Computed values

crystal & symmetry & method & remark & result \\
\hline
trigonal PbAs$_{2}$O$_{6}$ & P$\bar{3}$1m, trigonal & r²SCAN & - & magnetization M 0.0 μB per atom \\
tetragonal La$_{3}$BiCu$_{2}$O$_{8}$ & P4mm, tetragonal & r²SCAN & - & largest atomic magnetic moment 0.46 μB; J$_{s}$ 0.00 T; absolute spin polarisation at the Fermi level 0.00 %; min(E$_{non}$-FM) − E$_{FM}$ -37 meV per magnetic atom \\
SmMgPd & P-62m & r²SCAN & - & elastic shear modulus 20 GPa; Young's modulus 56 GPa \\
Co3Os4 & R-3m & r²SCAN & - & density ρ 16.37 g cm⁻³; signed distance to the hull of all other phases (positive above) 439 meV/atom; cohesive energy 6.23 eV atom⁻¹; density of states at the Fermi level 0.88 per eV per atom \\
monoclinic ordered Ta$_{2.5}$Nb$_{0.5}$C$_{2}$(1 1 $\bar{2}$) & C2/m, monoclinic & r²SCAN & - & surface energy 2.3 J m⁻² \\
monoclinic FeCoSi$_{2}$(2 0 $\bar{1}$) & P2$_{1}$, monoclinic & r²SCAN & - & work function φ 4.9 eV \\
triclinic MgS$_{2}$O$_{7}$ & P$\bar{1}$, triclinic & r2SCAN+rVV10 & - & cell volume per atom 13 Å3/atom \\
orthorhombic Sc$_{3}$TiN$_{4}$ & Cmmm, orthorhombic & r²SCAN & - & cell volume per atom 11 Å3/atom \\
Sr2Ru3O10 & P-1 & HSE & - & calculated E$_{g}$ 1.5 eV \\
tetragonal Eu$_{3}$Ag$_{2}$(3 1 0) & P4/mbm, tetragonal & RPBE & relaxed again to a volume 8% larger than its try's & nitrogen adsorption energy calculated with the RPBE functional -1.42 eV \\
orthorhombic TlCaBr$_{3}$ & Pnma, orthorhombic & r2SCAN+U, scaled to measurement & - & r²SCAN+U emission energy E$_{em}$ of Mn²⁺ 2.16 eV \\
ThCu2As2 & Pnma & r²SCAN & - & density ρ 9.00 g cm⁻³; signed distance to the hull of all other phases (positive above) -11 meV/atom; cohesive energy 4.66 eV atom⁻¹; density of states at the Fermi level 0.08 per eV per atom \\